First-principles data

1. indium at the coincidence-lattice interface of rhodium (111) with the titanium-terminated (111) face of TiN, one solute atom per 1.00 nm², with TiN strained -0.4% and -0.4% to fit a 16:13 surface-cell match at 13.9° rotation: r²SCAN (remark: not checked against measurements; an idealized interface, with no sites tried inside the TiN; the conductor would break within itself first) E_seg^FS, solute from a bulk substitutional site in Rh to the TiN fracture surface (negative = binding) -0.09 eV
2. Hf at the Σ5 (210)[001] symmetric tilt grain boundary in fcc Rh, one solute atom per 0.81 nm²: r²SCAN (remark: not checked against measurements; the host has moments that may be an artifact) surface segregation energy from a substitutional site in bulk Rh, solute at its most stable site on either fracture surface (negative if bound) -0.33 eV
3. W at the coincidence interface of Rh(111) with two sheets of graphene, one solute atom per 0.81 nm², matched at 13:16 surface cells, rotated by 13.9°, graphene strained by -1.6% and -1.6%: r2SCAN+rVV10 (remark: not checked against measurements; an idealized interface, with no sites tried inside the graphene; the host has moments that may be an artifact) E_seg,FS (solute, bulk Rh substitutional site to Rh fracture surface, negative if bound) -0.39 eV